Computed values

With r2SCAN, we obtain for NaVTeO6 (P3) a magnetic moment of 0.00 μB/atom.
Calculations on Lu(OH)3 (P6_3/m) with r2SCAN+D4 yield a magnetic moment of 0.00 μB/atom.
Calculations on Sc2Si2B (Cmmm) with r2SCAN yield a magnetic moment of 0.00 μB/atom.
Calculations on NaLiLu2O4 (Cccm) with HSE06 yield a magnetic moment of 0.00 μB/atom.
With r2SCAN+rVV10, we obtain for AgP2 (P2_1/c) a magnetic moment of 0.00 μB/atom.
With r2SCAN0, we obtain for BaMgF4 (I4_1/a) a magnetic moment of 0.00 μB/atom.
With r2SCAN+U+rVV10, we obtain for NaMoCl6 (P-1) a magnetic moment of 0.12 μB/atom.
Calculations on BaSF (C2/m) with PBE yield a magnetic moment of 0.00 μB/atom.
Calculations on KBaBi2O6 (Fm-3m) with r2SCAN yield a magnetic moment of 0.00 μB/atom.
Calculations on Ni3Zr4S8 (P3m1) with r2SCAN yield a magnetic moment of 0.00 μB/atom.
With r2SCAN+rVV10, we obtain for Bi2O3 (Fd-3m) a magnetic moment of 0.00 μB/atom.
With r2SCAN, we obtain for KNaSiF6 (P42/mmc) a magnetic moment of 0.00 μB/atom.
Calculations on Na2ThSnS4 (P2/m) with r2SCAN yield a magnetic moment of 0.00 μB/atom.
Calculations on LiSnCl3 (P6_3) with r2SCAN+rVV10 yield a magnetic moment of 0.00 μB/atom.
With r2SCAN, we obtain for KLiAl2S4 (I-4) a magnetic moment of 0.00 μB/atom.
With r2SCAN, we obtain for CaPtAs (I41md) a magnetic moment of 0.00 μB/atom.
Calculations on GaTeI (P3m1) with r2SCAN yield a magnetic moment of 0.00 μB/atom.
With r2SCAN+D4, we obtain for LiIrH8 (I-4) a magnetic moment of 0.00 μB/atom.
Calculations on TbNiAl (P-62m) with r2SCAN (remark: 4f moments left out) yield a magnetic moment of 0.00 μB/atom.
Calculations on Mn4O3(AsO4)2 (P-1) with r2SCAN+U+rVV10 yield a magnetic moment of 0.00 μB/atom.
With r2SCAN, we obtain for TiCoZnAl4 (P4/mmm) a magnetic moment of 0.00 μB/atom.
With r2SCAN+U+rVV10, we obtain for MnReI6 (P-31m) a magnetic moment of 0.00 μB/atom.
Calculations on GdMg4Tl3 (P4/mmm) with r2SCAN yield a magnetic moment of 0.00 μB/atom.
Calculations on Fr7Fe2Cl11 (C2/m) with r2SCAN+U+rVV10 yield a magnetic moment of 0.00 μB/atom.